Formula, Symmetry, System, Functional, Surface energy [J/m2]
ordered CdSe0.4Te0.6, Cm, "(010) slab, 4.6 Å thick film", DFT-PBE, 0.17
Li2CsCl3, Cmcm, "(110) slab, 21.9 Å thick film", MACE-MPA-0+D3(BJ) (machine-learned potential), 0.23